According to r2SCAN, wurtzite GaAs [P63mc] (remark: doubtful: it includes the strain energy of another functional's geometry) has an energy relative to the NiAs type structure of -428.4 meV/atom.
At the PBE level, scandium monotelluride [P63/mmc] (initially P63/mmc) (remark: doubtful: it includes the strain energy of another functional's geometry) shows an energy relative to the NiAs type structure of 12.87 meV/atom.
According to LDA, zincblende chromium(II) selenide (remark: doubtful: it includes the strain energy of another functional's geometry) has an energy relative to the NiAs type structure of 227.9 meV/atom.
At the r2SCAN+rVV10 level, molybdenum mononitride [I4/mmm] (remark: doubtful: it includes the strain energy of another functional's geometry) shows an energy relative to the NiAs type structure of 247.7 meV/atom.